First-principles data

| compound | symmetry | method | remark | result |
|---|---|---|---|---|
| Na$_2$Ti$_5$Se$_8$ | Cm, No. 8 | r2SCAN | the magnetic order is undecided | largest site-resolved magnetic moment 1.39 μ_B; volume magnetization μ$_{0M}$ 0.08 T; magnitude of the spin polarization at the Fermi level 16 %; energy change from FM to the most stable non-FM ordering -20 meV per magnetic atom |
| CuMgNiO$_3$ | Cm, No. 8 | r2SCAN+U | - | largest site-resolved magnetic moment 1.65 μ_B; volume magnetization μ$_{0M}$ 0.21 T; energy change from FM to the most stable non-FM ordering -54 meV per magnetic atom |
| SrNi$_2$O$_4$ | P2$_1$/m, No. 11 | r2SCAN+U | - | largest site-resolved magnetic moment 0.96 μ_B; volume magnetization μ$_{0M}$ 0.00 T; energy change from FM to the most stable non-FM ordering -71 meV per magnetic atom |
| RhVS3 | R3m | r2SCAN+rVV10 | - | largest site-resolved magnetic moment 1.57 μ_B; volume magnetization μ$_{0M}$ 0.14 T; energy change from FM to the most stable non-FM ordering -41 meV per magnetic atom |